* c-CCHCHCCHCH/W(110): rev-vdW-DF2 shortest bond from adsorbate C to surface W 2.13 Å, longest C-C bond length within the adsorbate 1.49 Å